Simulation summary

a single Pd adatom on monolayer WSe2 by r²SCAN+rVV10 -> nearest Se neighbor distance in the transition-state geometry of the most favorable hop 2.44 Å, Δz from the clean surface's topmost atom, at the saddle point of the hop with the lowest activation energy 1.79 Å, net Bader charge at the saddle point of the lowest-energy hopping path 0.06 e, adatom spin moment magnitude (Hirshfeld) at the lowest-barrier hopping saddle point 0.00 μB